Computed values

Crystal & Symmetry & System & Method & Remark & Result \\
\hline
L21 AlCo$_2$Zr & - & (110) facet, 8.5 Å thick film & HSE12s & - & density of electronic states g(E) within roughly 0.2 eV on either side of the Fermi level 0.437 states/eV per atom; spin polarization around the Fermi energy -30.82 %; largest local spin magnetic moment μ$_{spin}$ 1.755 μB \\
PtGaSi & P4/nmm & - & mTASK & - & density of electronic states g(E) within roughly 0.2 eV on either side of the Fermi level 0.307 states/eV per atom \\
intermetallic SrCaAg & #12 & - & DFT (LDA) & - & density of electronic states g(E) within roughly 0.2 eV on either side of the Fermi level 0.666 states/eV per atom \\
intermetallic TiAg$_2$Al & #123 & (110) facet, 4.2 Å thick film & r2SCAN+rVV10 & - & density of electronic states g(E) within roughly 0.2 eV on either side of the Fermi level 0.712 states/eV per atom; largest local spin magnetic moment μ$_{spin}$ 1.348 μB \\
CHf$_6$N$_5$ & #65 & (010) facet, 6.8 Å thick film & TASK & doubtful & density of electronic states g(E) within roughly 0.2 eV on either side of the Fermi level 0.153 states/eV per atom \\
WC-type hafnium monosulfide & - & (11-20) facet, 6.7 Å thick film & DFT (LDA) & - & density of electronic states g(E) within roughly 0.2 eV on either side of the Fermi level 0.824 states/eV per atom \\
intermetallic CaY$_3$Bi$_4$ & #13 & (010) facet, 8.8 Å thick film & DFT-HSE06 & - & density of electronic states g(E) within roughly 0.2 eV on either side of the Fermi level 0.313 states/eV per atom \\
MgCu$_4$P$_2$ (magnesium copper phosphide) & #136 & (001) facet, 5.6 Å thick film & DFT-r2SCAN & - & density of electronic states g(E) within roughly 0.2 eV on either side of the Fermi level 0.263 states/eV per atom \\
intermetallic Sn$_2$HgBi$_2$ & #2 & (100) facet, 8.8 Å thick film & DFT-PBEsol & doubtful & density of electronic states g(E) within roughly 0.2 eV on either side of the Fermi level 0.464 states/eV per atom \\
ZrNbSb (zirconium niobium antimonide) & #62 & (100) facet, 3.7 Å thick film & optB88-vdW & doubtful & density of electronic states g(E) within roughly 0.2 eV on either side of the Fermi level 1.097 states/eV per atom \\
Y$_2$SnC (yttrium tin carbide) & #166 & (11-20) facet, 5.4 Å thick film & DFT-PBEsol & - & density of electronic states g(E) within roughly 0.2 eV on either side of the Fermi level 0.605 states/eV per atom \\
intermetallic VNi$_3$ & - & (10-10) thin film, ca. 8 Å thick, outermost nickel exchanged for palladium & BEEF-vdW & - & density of electronic states g(E) within roughly 0.2 eV on either side of the Fermi level 0.783 states/eV per atom \\